{"compound": "amorphous GaZnO_x (Ga/Zn = 2/1)", "system": "O atom (neighbours Ga at 1.83 Å (which has 4 O), Ga at 1.87 Å (4 O), Zn at 2.00 Å (4 O)), quenched structure 5, no defects, broadening of 1 eV, energy axis shifted so the ZnO peak matches experiment", "method": "LAK with a full core hole on r2SCAN geometries", "remark": "such values missed their lab check; a learned potential made the glass", "rising-edge energy at 0.25 Mb in the O K-edge absorption spectrum [eV]": 532.59, "center of gravity of the O K-edge absorption from 528 to 548 eV [eV]": 538.46, "photon energy of the 1st of 4 absorption maxima at the oxygen K edge [eV]": 535.8, "O K-edge photoabsorption peak location (no. 2 of 4) [eV]": 537.8, "O K-edge XAS peak energy E_peak (3rd of 4) [eV]": 541.0, "4th peak energy in O K-XANES (of 4 peaks) [eV]": 546.3}
{"compound": "amorphous InGaO_x (In/Ga = 1/5)", "system": "mean spectrum of 8 random O atoms, quenched structure 6, no defects, broadening of 1 eV, energy axis shifted so the ZnO peak matches experiment", "method": "r2SCAN with a full core hole", "remark": "such values missed their lab check; a learned potential made the glass", "rising-edge energy at 0.25 Mb in the O K-edge absorption spectrum [eV]": 532.70, "center of gravity of the O K-edge absorption from 528 to 548 eV [eV]": 538.70, "position of the only O K-edge absorption peak [eV]": 534.6}
{"compound": "amorphous multicomponent oxide with In, Ga and Zn cations in a mole ratio of 1:1:2", "system": "O atom (neighbours Ga at 1.79 Å (which has 4 O), Zn at 2.05 Å (4 O), In at 2.15 Å (5 O), Zn at 2.39 Å (4 O)), quenched structure 7, no defects, broadening of 1 eV, energy axis shifted so the ZnO peak matches experiment", "method": "r2SCAN with half a core hole", "remark": "such values missed their lab check; a learned potential made the glass", "rising-edge energy at 0.25 Mb in the O K-edge absorption spectrum [eV]": 531.32, "center of gravity of the O K-edge absorption from 528 to 548 eV [eV]": 538.91, "photon energy of the 1st of 3 absorption maxima at the oxygen K edge [eV]": 532.7, "O K-edge photoabsorption peak location (no. 2 of 3) [eV]": 535.6, "O K-edge XAS peak energy E_peak (3rd of 3) [eV]": 538.4}
{"compound": "amorphous GaZnO_x (Ga/Zn = 1/5)", "system": "mean spectrum of 8 random O atoms, quenched structure 2, no defects, broadening of 1 eV, energy axis shifted so the ZnO peak matches experiment", "method": "r2SCAN with half a core hole", "remark": "such values missed their lab check; a learned potential made the glass", "rising-edge energy at 0.25 Mb in the O K-edge absorption spectrum [eV]": 532.00, "center of gravity of the O K-edge absorption from 528 to 548 eV [eV]": 538.93, "photon energy of the 1st of 2 absorption maxima at the oxygen K edge [eV]": 535.2, "O K-edge photoabsorption peak location (no. 2 of 2) [eV]": 537.1}
{"compound": "amorphous InZnO_x (In/Zn = 1/2)", "system": "O atom (neighbours Zn at 2.03 Å (which has 5 O), In at 2.14 Å (6 O), Zn at 2.15 Å (4 O), In at 2.19 Å (5 O)), quenched structure 4, no defects, broadening of 1 eV, energy axis shifted so the ZnO peak matches experiment", "method": "LAK with a full core hole on r2SCAN geometries", "remark": "such values missed their lab check; a learned potential made the glass", "rising-edge energy at 0.25 Mb in the O K-edge absorption spectrum [eV]": 531.45, "center of gravity of the O K-edge absorption from 528 to 548 eV [eV]": 538.38, "photon energy of the 1st of 2 absorption maxima at the oxygen K edge [eV]": 533.7, "O K-edge photoabsorption peak location (no. 2 of 2) [eV]": 539.3}
{"compound": "low-density amorphous InGaZnO4 (5.24 g/cm³)", "system": "O atom (neighbours Ga at 1.79 Å (which has 4 O), Zn at 1.87 Å (4 O), In at 2.15 Å (5 O)), quenched structure 6, no defects, broadening of 1 eV, energy axis shifted so the ZnO peak matches experiment", "method": "r2SCAN with half a core hole", "remark": "such values missed their lab check; a learned potential made the glass", "rising-edge energy at 0.25 Mb in the O K-edge absorption spectrum [eV]": 532.36, "center of gravity of the O K-edge absorption from 528 to 548 eV [eV]": 539.11, "photon energy of the 1st of 2 absorption maxima at the oxygen K edge [eV]": 536.0, "O K-edge photoabsorption peak location (no. 2 of 2) [eV]": 544.0}
{"compound": "amorphous multicomponent oxide with In, Ga and Zn cations in a mole ratio of 2:1:1", "system": "O atom (neighbours Ga at 1.86 Å (which has 4 O), Ga at 1.98 Å (5 O), In at 2.19 Å (6 O)), quenched structure 6, no defects, broadening of 1 eV, energy axis shifted so the ZnO peak matches experiment", "method": "r2SCAN with half a core hole", "remark": "such values missed their lab check; a learned potential made the glass", "rising-edge energy at 0.25 Mb in the O K-edge absorption spectrum [eV]": 532.22, "center of gravity of the O K-edge absorption from 528 to 548 eV [eV]": 538.77, "photon energy of the 1st of 4 absorption maxima at the oxygen K edge [eV]": 534.1, "O K-edge photoabsorption peak location (no. 2 of 4) [eV]": 535.9, "O K-edge XAS peak energy E_peak (3rd of 4) [eV]": 540.0, "4th peak energy in O K-XANES (of 4 peaks) [eV]": 546.3}
{"compound": "amorphous GaZnO_x (Ga/Zn = 5/1)", "system": "O atom (neighbours Ga at 1.88 Å (which has 4 O), Ga at 1.90 Å (5 O), Ga at 1.91 Å (4 O); 2.16 Å from the defect) at an O vacancy (charge +2; the missing O was bonded to 2 Ga and 1 Zn; nearest metals Ga at 2.1 Å, Ga at 2.5 Å, Zn at 2.6 Å, Ga at 2.9 Å and Ga at 3.3 Å), 1 eV line broadening, absolute energy scale set by the measured peak of ZnO", "method": "r2SCAN with half a core hole", "remark": "such values missed their lab check; a learned potential made the glass; includes a lasting rearrangement of the glass", "rising-edge energy at 0.25 Mb in the O K-edge absorption spectrum [eV]": 533.25, "center of gravity of the O K-edge absorption from 528 to 548 eV [eV]": 538.91, "photon energy of the 1st of 2 absorption maxima at the oxygen K edge [eV]": 535.3, "O K-edge photoabsorption peak location (no. 2 of 2) [eV]": 538.1}